{"formula": "free-standing ZrO2 slab (parent phase: polar orthorhombic Pca21, orientation: (111), cation layers: 5)", "case": "polar axis [001], NH occupying surface O sites at a coverage of 2 per 46 Å² on each face", "xc": "r²SCAN+rVV10", "remark": "not checked against measurements; includes the effect of the field from its faces' net charge", "excess energy per surface area (mean of both faces, relative to the crystal and free NH3 and H2O at 0 K) [J/m²]": 2.280, "energy relative to the bulk monoclinic (P21/c) phase and free NH3 and H2O at 0 K [meV per cation]": 685.9, "energy change from the bare film (per O replaced by NH, taking up NH3 and giving off H2O, negative if favorable) [eV]": 0.987}
{"formula": "a free-standing (100) film of 8 cation layers cut from tetragonal (P42/nmc) HfO2", "case": "indexed on a 3.6 × 3.6 × 5.2 Å cell, at -3% biaxial strain, bare", "xc": "r²SCAN+rVV10", "remark": "not checked against measurements; the film left that phase as it relaxed, and what it became depends on the search", "excess energy per surface area (mean of both faces, relative to the equally strained crystal) [J/m²]": 1.527, "energy relative to the bulk monoclinic (P21/c) phase without strain [meV per cation]": 606.5, "magnitude of the difference between its faces' vacuum levels [eV]": 0.00}
{"formula": "free-standing Hf0.5Zr0.5O2 slab (parent phase: polar orthorhombic Pca21, orientation: (001), cation layers: 6)", "case": "polar axis c, Hf and Zr in alternate planes, with 1 × (O²⁻ added on the positive face and O²⁻ taken off on the negative face) per 26 Å² cell, faces named by its polarization as cut", "xc": "r²SCAN+rVV10", "remark": "not checked against measurements; the film left that phase as it relaxed, and what it became depends on the search", "excess energy per surface area (mean of both faces, relative to the crystal) [J/m²]": 1.779, "energy relative to the bulk monoclinic (P21/c) phase [meV per cation]": 528.8, "vacuum level at the polarization's positive face minus that at its negative face [eV]": 0.00}